* hydroxylated α-cristobalite SiO₂(101) (single silanols, 4.9 OH/nm²), reaction O-GeCl3* + H2O → O-GeCl2(OH)* + HCl (co-reactant's ligand exchange; following O-H* + GeCl4 → O-GeCl3* + HCl; the grafted Ge is bonded to one O of the surface), 1.63 nm² cell: r2SCAN+rVV10 (remark: charges from the smooth valence density) net charge on the reacting Ge atom from Bader analysis of the transition state 2.22 e, net charge on the reacting Cl atom from Bader analysis of the transition state -0.66 e